DFT results

## SnNi3 [P63/mmc, No. 194], +1.6% isotropic strain within the (0001) plane
LDA results
density of states within about 0.2 eV of the Fermi level: 0.621 states/eV per atom
energy relative to the unstrained cell: 6.583 meV/atom
mean in-plane stress, positive in tension: 4.926 GPa

## Al3PdCa2 [R-3m, No. 166]
LDA results
density of states within about 0.2 eV of the Fermi level: 0.485 states/eV per atom

## MoTa3N4 [P-6m2, No. 187]
AM05 results
density of states within about 0.2 eV of the Fermi level: 0.362 states/eV per atom

## CsCl-type InPd, uniaxial [110] strain of +0.8%
WC results
density of states within about 0.2 eV of the Fermi level: 0.366 states/eV per atom
mean Fermi velocity: 9.606 10⁵ m/s

## LaCo2B2 [Fddd]
r2SCAN results
remark: doubtful: the average over energy may be far from the value at the Fermi level itself, and can even change the other way
density of states within about 0.2 eV of the Fermi level: 0.433 states/eV per atom

## AgCuPS4 [I-4], -1.5% biaxial strain in the (001) plane
PBEsol results
density of states within about 0.2 eV of the Fermi level: 0.747 states/eV per atom
energy relative to the unstrained cell: 1.256 meV/atom
mean in-plane stress, positive in tension: -0.486 GPa

## Pb3Ge5 [Amm2, No. 38], +1.5% isotropic strain within the (010) plane
WC results
density of states within about 0.2 eV of the Fermi level: 0.232 states/eV per atom

## Ta2Hf2C3N [Pmmm, No. 47]
HSE06 results
density of states within about 0.2 eV of the Fermi level: 0.176 states/eV per atom

## Sn2Ru [I4/mcm, No. 140]
optB88-vdW results
density of states within about 0.2 eV of the Fermi level: 0.738 states/eV per atom

## AlGa3N3As [Pm, No. 6], at the lattice parameters of In3AlN3As
r2SCAN results
density of states within about 0.2 eV of the Fermi level: 0.069 states/eV per atom

## Zr2GeC [R3m, No. 160]
r2SCAN+SOC results
density of states within about 0.2 eV of the Fermi level: 0.436 states/eV per atom
mean Fermi velocity: 5.342 10⁵ m/s

## Zr2N [R-3m, No. 166]
OFR2 results
density of states within about 0.2 eV of the Fermi level: 0.706 states/eV per atom
mean Fermi velocity: 3.927 10⁵ m/s